First-principles data

CH3O adsorbed on the Al-terminated RuAl(100) surface by rev-vdW-DF2 → smallest bond length between O of the adsorbate and Al of the surface 1.97 Å, d_max(C-H) within the adsorbate 1.11 Å, intramolecular C–O bond length of the adsorbed species 1.43 Å
SiH2 adsorbed on Ru(0001) bearing a monolayer H overlayer in fcc hollows, non-dissociative adsorption, θ = 0.99 nm⁻² by rev-vdW-DF2 (remark: not checked against measurements; a bond of the surface opens) → electronic adsorption energy ΔE_ads, exothermic negative -3.02 eV
bare Cu(111), Cl atom (bonded to 3 Cu of the surface) of reacted ZnCl2 (split into ClZn (on Cu) and Cl (on Cu)), coverage 1.14 per nm² by r2SCAN ΔSCF on r2SCAN+rVV10 geometries (remark: its lab check passed, but had no case like this; other products may be lower) → Cl 2p3/2 BE (vs. E_F, one-point calibration to experiment) 198.28 eV
Sb-doped 4H-SiC (P6₃mc, 1.0×10²¹ cm⁻³, 2.08% of C sites substituted), dopants: neutral and periodic, site: hexagonal, neighbors: 4 Si, lattice: undoped r2SCAN, site symmetry: 3m, SOC: off by TASK on r2SCAN geometries (remark: not checked against measurements; another form is close in energy, and other methods may prefer it) → height of the Fermi level above the conduction band bottom in the undoped crystal with the same free-electron density and a uniform neutralising background 0.382 eV
AlN(10-10) passivated with one NH2 group on every outermost Al and one H atom on every outermost N, band of the antisymmetric N-H stretch of weakly hydrogen-bonded NH2 bonded to Al (4 modes per cell) at the reacting site before the step N-H* + Hf(NMe2)4 → N-Hf(NMe2)3* + HNMe2, supercell cross-section 0.9 nm² by rev-vdW-DF2 → intensity-weighted band center in the harmonic approximation 3444 1/cm
amorphous SiO2 with 4.1 OH per nm², MoF6 adsorbed on a full inhibitor layer of butylphosphonic acid (bound by BuPO3H2 + OH* → PC4H10O3* + H2O; 3.4 per nm²), less one molecule per cell,, 1.45 nm² cell, gas at 10 Pa by transition-state theory on HSE06-D3(BJ)//r2SCAN+rVV10 (remark: not checked against measurements; one patch of a glass that a learned potential made; the slab has a lower form; with estimated vibrations) → lg θ_eq for molecular adsorption at 400 °C, with no reactions considered -7.1
the aqueous oxidation of the Si-C bond of Si(OH)3-CH3 (a cluster model of a low-k organosilicate) by peracetic acid, 3 further explicit waters, etchant at 1 mol/L, multistep oxidation by r2SCAN-D4/SMD//B3LYP-D4 (remark: this method missed its lab check; the change with temperature is unreliable) → log10(k_Eyring/s⁻¹) per bond at 80 °C with 1 mol/L etchant -3.2
amorphous InGaZnO4, Zn atom (bonded to 4 O; 3.91 Å from the defect) at an O vacancy holding one H (charge +1; as H on metal; the missing O was bonded to 1 Ga and 2 Zn; nearest metals Ga at 1.7 Å, Zn at 2.2 Å, Zn at 2.3 Å, Ga at 3.2 Å and Ga at 3.4 Å) by HSE06 on r2SCAN geometries (remark: such values missed their lab check; a learned potential made the glass) → ⁶⁷Zn quadrupolar coupling constant C_Q 17.0 MHz